DFT results

According to DFT-PBEsol, the solute Ag on the (111) surface of Co (Fm-3m) (unreconstructed, with the B step (close-packed, with a triangular microfacet), on the vicinal (332) surface with terraces 11.3 Å wide, one Ag per 7.3 Å of step, with Ag as an adatom on the terrace, in an fcc hollow) (remark: not checked against measurements; on a coarse k-mesh) has an energy above its best site as an adatom on the terrace of 0.00 eV.

At the DFT-PBEsol level, the Ag impurity on the (111) surface of Rh (Fm3̄m, No. 225) (unreconstructed vicinal (332), close-packed B-type steps (triangular microfacet), terrace width 12.3 Å, one Ag per 8.0 Å of step length, Ag adatom at an hcp terrace site) (remark: not checked against measurements; on a coarse k-mesh) shows an energy above its best site as an adatom on the terrace of 0.03 eV.

According to DFT-PBEsol, the Pd impurity on the (111) surface of Cu (Fm3̄m, No. 225) (unreconstructed vicinal (332), close-packed B-type steps (triangular microfacet), terrace width 11.7 Å, one Pd per 7.6 Å of step length, Pd adatom at an hcp terrace site) (remark: not checked against measurements; on a coarse k-mesh) has an energy above its best site as an adatom on the terrace of 0.01 eV.

According to DFT-PBEsol, the In impurity on the (111) surface of Ir (Fm3̄m, No. 225) (fcc-site adsorption of atomic In on the terrace, line density 1 per 8.1 Å of step, non-reconstructed (332) vicinal face with close-packed B steps (triangular risers), 12.5 Å terrace width) (remark: not checked against measurements; on a coarse k-mesh) has an energy above its best site as an adatom on the terrace of 0.03 eV.